Task: estimate the vdW-DF3-opt2 result for cadmium on the aluminum site in Hf3AlN in Cmcm (1 in 6).
Answer: DOS near E_F (about ±0.4 eV) 0.539 states/eV per atom

Q: What does PBEsol give for LaCoBC in P4/nmm?
A: The net spin moment is 0.1 Bohr magnetons per atom.